Simulation summary

YNiBN [P4/nmm, no. 129] by r²SCAN -> solar absorption efficiency of a flat surface 52 %, localized surface plasmon resonance quality factor −ε1/ε2 at 532 nm 0.00, R(532 nm) 36 %, visible light transmittance of a film 10 nm thick 46 %, 532 nm reflectivity contrast between light polarizations 8 points, plasma frequency anisotropy ωp,mid/ωp,max along the principal axes 0.99
MgAgAl [Pnma, no. 62] by r²SCAN -> solar absorption efficiency of a flat surface 30 %, localized surface plasmon resonance quality factor −ε1/ε2 at 300 nm 1.97, R(300 nm) 76 %, visible light transmittance of a film 10 nm thick 16 %